Computed values

optB88-vdW//rev-vdW-DF2 run on Ru(acac)2(CO) adsorbed on Ru(0001), acac: acetylacetonate (remark: the same calculation in rev-vdW-DF2 missed its lab check) finished: formation energy referenced to solid Ru and gas-phase CH4, H2O and H2 = 9.04 eV
optB88-vdW//rev-vdW-DF2 run on CH3NH_ads on molybdenum (321) (remark: the same calculation in rev-vdW-DF2 missed its lab check) finished: formation energy taking CH4(g), NH3(g) and H2(g) as reference states = -0.86 eV
DD-PBE0 run on molecular O2 interstitial defect in low-density a-InGaZnO4 (5.53 g/cc), site next to a void, relaxing at q = 0 to triplet O2 with no O–metal bonds, Fermi level at the CBM, referenced to gas-phase O2 (remark: a learned potential made the glass; not checked against measurements, and a related check on crystals missed; without dispersion; one site in one model) finished: ΔEf (charge -1) = -1.08 eV
r²SCAN+rVV10//rev-vdW-DF2 run on BO adsorbed on Rh(111) (remark: the same calculation in rev-vdW-DF2 missed its lab check; the slab's lower magnetic state isn't used) finished: formation energy taking BH3(g), H2O(g) and H2(g) as reference states = -2.13 eV
RPBE//rev-vdW-DF2 run on adsorbed Cu(CH3CH(CH3)NC(CH3)NC(CH3)CH3) on Cu(111) (remark: the same calculation in rev-vdW-DF2 missed its lab check) finished: formation energy referenced to solid Cu and gas-phase CH4, NH3 and H2 = 9.25 eV
r²SCAN+rVV10//rev-vdW-DF2 run on CHCHCHCHC_ads on iridium (111) (remark: the same calculation in rev-vdW-DF2 missed its lab check) finished: formation energy (reference species: CH4(g), H2(g)) = 4.36 eV
r²SCAN+rVV10//rev-vdW-DF2 run on AlHCp adsorbed on Al-terminated γ-TiAl(110) (remark: the same calculation in rev-vdW-DF2 missed its lab check; the slab's lower magnetic state isn't used) finished: formation energy, ΔE_form, using solid Al, CH4 gas and H2 gas as references = 5.22 eV